Computed values

Q: What does r2SCAN meta-GGA give for Ni7Se6 [P-62m, #189]?
A: The crystallographic density Dx is 7.26 g/cm^3, the formation energy ΔEcp relative to the most competing phases is 128 meV per atom, the crystal binding energy relative to isolated atoms is 3.87 eV per atom and the electronic DOS g(EF) is 0.21 per eV per atom.

Task: estimate the r2SCAN+U fit to orders, Monte Carlo result for MnO [P-6m2, #187] (transition: Néel).
Answer: Néel temperature from energy mapping 161 K
In the lab, MnO (Fm-3m) shows a Néel temperature of 122 K (susceptibility maximum).

Q: What does r2SCAN meta-GGA give for GdYPb [P6_3/mmc, #194]?
A: The formation energy from the elements is -0.6 eV per atom.

Task: estimate the PET-OMATPES, in a cluster expansion on structures that the potential relaxed and DFT didn't result for TaNi6Al [P4/mmm, #123] (pair: Al Ta).
Answer: disordering temperature from a cluster expansion fitted to a machine-learning potential 719 K, temperature of complete disorder from a cluster expansion fitted to a machine-learned potential 732 K, fraction of antisite defects at 1000 K (ML potential cluster expansion) 50 % and cluster-expansion ordering energy based on a machine-learned interatomic potential 14 meV per atom

Task: estimate the HSE06 hybrid DFT result for AlP [Aem2, #39].
Answer: calculated Eg^dir 3.22 eV
Experimentally, AlP (F-43m) has a smallest direct gap of 3.62 eV.

Q: What does r2SCAN+rVV10 give for BaCrF5 [C2/c, #15]?
A: The cell volume per atom is 14 Å3/atom.

Task: estimate the r2SCAN+rVV10 result for KFe2Se3 [Cmcm, #63].
Answer: crystallographic density Dx 4.29 g/cm^3, formation energy ΔEcp relative to the most competing phases -25 meV per atom and crystal binding energy relative to isolated atoms 3.90 eV per atom

Task: estimate the r2SCAN+rVV10 result for HfZr2TaTe2 [P4mm, #99] (remark: the magnetic order is undecided).
Answer: maximum on-site magnetic moment 0.27 μB, magnetization 0.00 T, magnitude of the spin polarization at the Fermi level 0.0 % and min(E_non-FM) − EFM -1 meV per magnetic atom

Q: What does r2SCAN meta-GGA give for NiIr2 [P4/mmm, #123]?
A: The formation energy from the elements is 0.0 eV per atom.

Q: What does r2SCAN+rVV10 give for half-Heusler LiMgBi [F-43m]?
A: The cell volume per atom is 26 Å3/atom.

Q: What does HSEsol give for K4LiAl5Te10 [I-4, #82]?
A: The calculated Eg^dir is 2.93 eV, the bandgap calculated with spin–orbit coupling (SOC) is 2.77 eV, the crystallographic density Dx is 3.83 g/cm^3 and the formation energy ΔEcp relative to the most competing phases is 53 meV per atom.

Task: estimate the r2SCAN meta-GGA result for Ba5Ni2Pb [I4/mcm, #140].
Answer: crystallographic density Dx 5.60 g/cm^3 and crystal binding energy relative to isolated atoms 2.97 eV per atom

Q: What does GGA-PBE give for Ca2Sc2S5 [C2/m]?
A: The formation energy from the elements is -2.0 eV per atom.

Task: estimate the HSE06 hybrid DFT result for HgInF5 [Pmmm, #47].
Answer: calculated Eg^dir 4.36 eV, crystallographic density Dx 5.66 g/cm^3 and formation energy ΔEcp relative to the most competing phases 18 meV per atom

Q: What does r2SCAN with independent particles and HSE06's gap, at long wavelengths give for K2Tl4(CO3)3 [Cm, #8] (gap: HSE06, wavelength: 589, thickness: 500)?
A: The independent-particle refractive index in the long-wavelength limit is 1.85 and the static birefringence Δn (IPA) is 0.175.

Task: estimate the r2SCAN+U result for NiTeO4 [P2_12_12, #18].
Answer: crystallographic density Dx 6.44 g/cm^3 and formation energy ΔEcp relative to the most competing phases 69 meV per atom